ωB97X-D3(BJ) gives the product complex of the vapor-phase ligand redistribution MoO2F2 + Zn(C2H5)2 → MoO2(C2H5)F + Zn(C2H5)F (spin-zero state) a length of the Mo–F bond that is cleaved in the reaction of 2.21 Å, a Mo-F MBO (bond broken on reaction) of 0.31, a length of the Zn–C bond that is cleaved in the reaction of 3.87 Å, a Zn-C MBO (bond broken on reaction) of 0.00, a r_Mo–C (bond formed during the reaction) of 2.10 Å and a MBO(Mo–C) for the bond formed during the reaction of 1.09. rev-vdW-DF2 gives an ordered monolayer of the thiol C6H6S (R-SH → RS* + ½ H2, R = phenyl) on adsorbate-free Ag(111) surface (areal density 3.97 nm⁻², 2-molecule supercell) (remark: not checked against measurements) a work function of the surface without the monolayer of 4.79 eV. DFT-LDA predicts that Zn-Si codoped zincblende GaN with 16.7% and 16.7% of the cations replaced, respectively (relaxed lattice parameters and positions (zero stress), one Ga32Zn8Si8N48 SQS, no configurational averaging) (remark: not checked against measurements) has an a lattice parameter of 4.412 Å. transition-state theory on RPBE//r2SCAN+rVV10 predicts that the etch step (*O)Si(CH3)3 + HF(g) → *OH + SiF(CH3)3(g) (HF breaking the last Si-O back bond) on OH-terminated SiO2(101) (α-cristobalite, single silanols, 4.9 OH nm⁻²) (periodic slab with a lateral area of 1.63 nm²) (remark: r2SCAN+rVV10 missed its lab check on barriers; a lower path may exist) has a base-10 logarithm of the reaction rate in s⁻¹ per unoccupied site, starting from the gaseous reactant at 1 Torr and 25 °C of -17.9, a base-10 logarithm of the reaction rate in s⁻¹ per unoccupied site, starting from the gaseous reactant at 1 Torr and 250 °C of -9.3, a base-10 logarithm of the reaction rate in s⁻¹ per unoccupied site, starting from the gaseous reactant at 1 Torr and 600 °C of -4.7, a log₁₀ of the surface reaction rate constant k (s⁻¹) from the adsorbed state at 25 °C of -11.1 and a log₁₀ of the surface reaction rate constant k (s⁻¹) from the adsorbed state at 250 °C of -0.7. harmonic transition-state theory on optB88-vdW//rev-vdW-DF2 gives the dissociation of adsorbed CH3CHCH2 into adsorbed CH2CHCH2 and H on Cu(111) (remark: the same calculation in rev-vdW-DF2 missed its lab check on barriers) a base-10 logarithm of the forward reaction rate constant in s⁻¹ at 200 °C of 2.0, a base-10 logarithm of the forward reaction rate constant in s⁻¹ at 300 °C of 3.8, a base-10 logarithm of the forward reaction rate constant in s⁻¹ at 400 °C of 5.1, a log10 of the reverse rate constant in s⁻¹ at 300 °C, per site at unit coverages of 6.9 and a log10 of the reactive sticking probability at 300 °C of -8.7. LAK + Boltzmann transport with a constant relaxation time predicts that tetragonal BaAl2Ge2 in I4/mmm (at the r2SCAN equilibrium geometry) (remark: the same calculation in r2SCAN missed its lab check on Hall coefficients for a constant mean free path) has an ordinary low-field Hall coefficient R_H for B ∥ a at 295 K (negative for electrons) of 5.84 ×10⁻¹⁰ m³/C, an ordinary Hall coefficient R_0 in the low-field limit (T = 295 K, H ∥ c, negative for electrons) of 3.04 ×10⁻¹⁰ m³/C and a directionally averaged low-field Hall coefficient R_0 at T = 295 K of 4.90 ×10⁻¹⁰ m³/C. HSE predicts that a hafnium-on-calcium substitution in fluorite CaF2 (μ_i = μ_i(pure element) for every species) (remark: a hybrid suits this metal reservoir poorly; not checked against measurements) has a formation energy with the Fermi level at midgap of -0.44 eV, a most stable charge state with the Fermi level at midgap of 2 e, an E_f(q = +2, E_F = E_VBM) of -9.88 eV, an E_f(q = +1, E_F = E_VBM) of -2.90 eV, an E_f(q = 0, E_F = E_VBM) of 5.46 eV and an E_f(q = -1, E_F = E_VBM) of 13.82 eV. binary-encounter-Bethe (BEB) theory on Hartree-Fock orbitals with an ωB97M-V threshold predicts that gaseous Pt(OH)2 (name: dihydroxoplatinum) (remark: not checked against measurements; its ionization threshold is unsure; Hartree-Fock's electronic state may differ from DFT's; a ground state's spin is unsure) has a Maxwellian-averaged ionization rate coefficient at an electron temperature of 2 eV of 1.3e-16 m³/s, a Maxwellian-averaged ionization rate coefficient at an electron temperature of 3 eV of 1.2e-15 m³/s, a Maxwellian-averaged ionization rate coefficient at an electron temperature of 5 eV of 9.2e-15 m³/s and a Maxwellian-averaged ionization rate coefficient at an electron temperature of 10 eV of 5.3e-14 m³/s. r2SCAN on r2SCAN+rVV10 geometries gives a Sn atom (bonded to 4 O) of gaseous tetramethoxotin (Sn(OMe)4) (single molecule in vacuum) a Bader charge on Sn in the ground state of 2.39 e and a final-state Bader charge of Sn, including the core-hole charge of 2.66 e. ωB97M-V/SMD//B3LYP-D4 predicts that hydrolytic Si–N scission by the acid H3O⁺(aq) in a Si(NH2)2F-NHSiH3 cluster representing silicon nitride (with 2 extra explicit water molecules and 1 M etchant, via an associative route other than the lowest route identified) (remark: this method missed its lab check; rough, as a constrained structure stands in for a saddle; ωB97M-V's Si-N barriers are far below those from measured etch rates) has a Δ‡G at 25 °C (greatest increase from the reactants or any preceding local minimum) of 65.1 kJ/mol. r2SCAN-D4/SMD//B3LYP-D4 with no outer waters and a literature proton hydration energy gives the ionization of [Co(NH2OH)(H2O)5]²⁺ in water to H⁺ and the conjugate base [Co(NH2OH)(OH)(H2O)4]⁺ (ligand, in any protonation state: hydroxylamine) (remark: the same calculation in ωB97M-V/SMD missed its lab check; the method's mean absolute error on like measurements is 4.0 log units) a pK_a at 25 °C of 5.7. transition-state theory on optB88-vdW//r2SCAN+rVV10 predicts that the reaction Mo(PhEt)2 → Mo(PhEt)* + PhEt* (Mo(PhEt)2 = bis(ethylbenzene)molybdenum) at a full inhibitor layer of acetylacetone (enol) (bound by Hacac → C5H7O2* + ½ H2; 3.3 per nm²), less one molecule per cell, on Mo(110) (clean surface) (1.54 nm² surface unit cell, gas-phase pressure of 10 Pa) (remark: not checked against measurements; a by-product's leaving isn't counted; a spectator ligand has slipped on or left its metal; from a constrained structure, not a true saddle; other bonds change too; the top may be a constrained point on the way into the layer; with estimated vibrations) has a log10 of the site-normalised net rate (s⁻¹) at 150 °C, parallel reactions not considered of -24.3, a log10 of the site-normalised net rate (s⁻¹) at 250 °C, parallel reactions not considered of -20.1 and a log10 of the site-normalised net rate (s⁻¹) at 350 °C, parallel reactions not considered of -17.2. ωB97M-V//PBE0-D3(BJ) predicts that the gas-phase reaction Al(CH3CH(CH2)CH3)2(MeCp) → Al(CH3CH(CH2)CH3)(CH3CHCH2)(MeCp) + CH3 (remark: not checked against measurements) has a heat of reaction, ΔH, at 298 K of 338.1 kJ/mol. ωB97X-D3(BJ) predicts that an intermediate in the gas-phase ligand-exchange reaction MoO2F2 + BH3 → MoH(O)2F + BH2F (on the singlet surface, new bonds made with the old ones still present) has a S − S(separated reactants) at 298 K and 1 bar of -141.4 J/(mol K), a bond length d_Mo–B of the additional bond between the two reacting species of 2.54 Å, a Mayer bond order of the extra molybdenum–boron bond connecting the two reactant fragments of 0.22 and a q_Hirshfeld (first reactant fragment) of 0.09 e. RPBE//rev-vdW-DF2 gives the dissociation of adsorbed CHOH into adsorbed COH and H on Pt(111) (remark: not checked against measurements) a ΔE_r (each adsorbed species calculated separately) of -0.52 eV. rev-vdW-DF2 gives CH3C(CH2)OH adsorbed on Ir(211) a shortest interfacial C–Ir bond, adsorbate C to surface Ir of 2.14 Å, a shortest interfacial O–Ir bond, adsorbate O to surface Ir of 2.26 Å, a r_max(C–C), adsorbate-internal bonds of 1.50 Å and a C–O bond length in the adsorbate of 1.45 Å. r2SCAN+rVV10//rev-vdW-DF2 predicts that the elementary step CH3CC* → CH2CC* + H* on the Ni-terminated (100) surface of δ-Ni2Si (axes b < a < c) (remark: not checked against measurements) has a ΔE_r (each adsorbed species calculated separately) of 0.39 eV. PBEsol on r2SCAN geometries gives P substituting for N at the (111) coherent twin boundary in cubic BN in F-43m (rotation-type twin, total supercell charge 0) (remark: not checked against measurements) an E_seg at the site nearest the fault plane, negative for binding of -0.111 eV. PBEsol at r2SCAN's lattice gives interstitial boron in monoclinic HfO2 (charge -1, C1 symmetry, local vibrational mode: the only one, mainly a stretch of O-B) (remark: its lab check passed, but had no case like this) a harm. freq. of 1076 cm^-1. LDA on r2SCAN+rVV10 geometries predicts that a proton bound to O at the 180° domain wall on (100) in polar orthorhombic (Pca21) Hf0.5Zr0.5O2 (with the tetragonal pattern kept and the polar layers in register, cations ordered in planes that alternate along c, charge +1, defect at (0.25, 0.25, 0.25) of the non-polar parent's cell, 4-fold O site, one defect per 51 Å² of wall, wall moving with oxygen staying in its cation tetrahedron) (remark: not checked against measurements; depends on the cell's width) has a domain-wall motion barrier without the defect, for the same wall area of 0.293 eV. r²SCAN predicts that an O atom (of a hydroxyl; neighbours Ga at 1.87 Å (which has 4 O), Zn at 2.00 Å (4 O); H at 0.989 Å; 0.99 Å from the defect) at interstitial H (charge +1; as a hydroxyl; nearest metals Ga at 2.3 Å, Zn at 2.4 Å, Zn at 2.5 Å, Ga at 2.6 Å and Zn at 3.2 Å) in a-InGaZnO4 (cooling rate 3 K/ps) (remark: such values missed their lab check; a learned potential made the glass) has a ¹⁷O quadrupolar coupling constant C_Q of 6.24 MHz and a η (EFG) of 0.53. ωB97M-V//ωB97X-D3(BJ) predicts that the gas-phase dissociative ionization e⁻ + AsClBr2 → AsClBr⁺ + Br + 2 e⁻ (remark: not checked against measurements) has a thermochemical reaction threshold ΔE(0 K) of 10.97 eV. r²SCAN predicts that tetragonal TiAl in P4/mmm (orientations given relative to the four-atom cell axes) (remark: not checked against measurements) has a bulk ballistic conductance per unit area along [1-10] at room temperature of 0.841 ×10¹⁵ S/m². ωB97M-V/SMD//B3LYP-D4 predicts that the intermediate in the aqueous cleavage of the Si-O bond of Si(NHSiH3)(OSiH3)(OH)-OSiH3 (a cluster model of silicon oxynitride) by HF with H3O⁺ (3 further explicit waters, etchant at 1 mol/L, its parts already together, associative path; at this point: adduct) has a Wiberg bond index of the Si–O bond to the leaving group of 0.70, an IAO partial charge of the central Si of 1.89 e, an IAO atomic charge on the departing O atom of -1.02 e and a Wiberg index of the Si–F bond just formed of 0.51.